First-principles data

[r2SCAN] O at the Σ3 (112)[1-10] symmetric tilt grain boundary (coherent twin) in bcc W, interstitial, 8.13 solute atoms per nm²: shortest O–W interatomic distance = 2.07 Å, Bader charge on the oxygen solute = -1.32 e, extra boundary-normal displacement of the grains compared with the clean boundary (positive = expansion) = 0.45 Å